Calculated properties

With rVV10, we obtain for TiNb2Se6 [C2/m, No. 12] a formation enthalpy of -0.86 eV/atom. Calculations on NiTaHf2Si4 [Pmm2, No. 25] with r2SCAN-L (remark: doubtful: it includes the strain energy of another functional's geometry) yield a formation enthalpy of -0.26 eV/atom. Calculations on Rh2FeGe [Fm-3m, No. 225] with SevenNet-0 (machine-learned potential) yield a formation enthalpy of -0.37 eV/atom. Calculations on SnI3Br [Pmn2_1, No. 31] with rev-vdW-DF2 yield a formation enthalpy of -0.72 eV/atom. With PBEsol, we obtain for Al6Ba5 [P-6m2, No. 187] a formation enthalpy of -0.23 eV/atom. With PBEsol, we obtain for Sn2In [I4/mmm, No. 139] a formation enthalpy of 0.00 eV/atom. Calculations on Pb2CaTe3 [C2/m, No. 12] with HSE06 yield a formation enthalpy of -0.91 eV/atom. Calculations on Ag4Hg2SiGeSe4Te4 [C2] with r²SCAN yield a formation enthalpy of -0.20 eV/atom. Calculations on TiAg3NaTe4 [P-43m, No. 215] with SevenNet-l3i5 (machine-learned potential) yield a formation enthalpy of -0.49 eV/atom. With SevenNet-l3i5 (machine-learned potential), we obtain for CoIr4Zr5 [P4/mmm, No. 123] a formation enthalpy of -0.70 eV/atom. Calculations on Ti2CoPt2CuAl2 [P-4m2] with MACE-MPA-0 (machine-learned potential) (remark: not the ground state) yield a formation enthalpy of -0.74 eV/atom. Calculations on C7H8O2Te [P-1] with PBEsol (remark: doubtful: it includes the strain energy of another functional's geometry) yield a formation enthalpy of -0.14 eV/atom. Calculations on SnCaCs2O4 [P-1, No. 2] (P-1 configuration) with r²SCAN yield a formation enthalpy of -2.03 eV/atom. With MACE-MPA-0 (machine-learned potential), we obtain for RuSrBa2Se6 [I4/m, No. 87] a formation enthalpy of -1.16 eV/atom. With MACE-MPA-0 (machine-learned potential), we obtain for Pb7SnTe8 [Fm-3m] a formation enthalpy of -0.42 eV/atom. With PBEsol, we obtain for Ga2IrBa [Cmmm, No. 65] a formation enthalpy of -0.40 eV/atom.